Computed values

r2SCAN+rVV10 gives hydroxylated α-Al2O3(1-102), with 4.1 terminal OH and 4.1 bridging OH per nm², after replacing 5.8 OH per nm² by Br (surface unit cell of 1.22 nm²) (remark: a rebuilt layer, which a real surface needn't reach; from a provisional projection; the starting surface has a lower form) a mean ICOHP for Br-Al pairs where the added Br binds to 2 Al of -3.96 eV and an avg. Br-Al bond order from ICOBI, added Br on 2 Al of 0.51.